With HSE06, we obtain for ZrTi₂Pt₂NiGe₃ (space group Cm) a Ti₃Pt₂NiGe₃–Zr₃Pt₂NiGe₃ mixing energy (Imm2 endmembers as reference) of 15.95 meV/atom.
With LDA, we obtain for Zr2TiPt2NiGe3 (space group Imm2) (remark: doubtful: it includes the strain energy of another functional's geometry) a Ti₃Pt₂NiGe₃–Zr₃Pt₂NiGe₃ mixing energy (Imm2 endmembers as reference) of 14.83 meV/atom.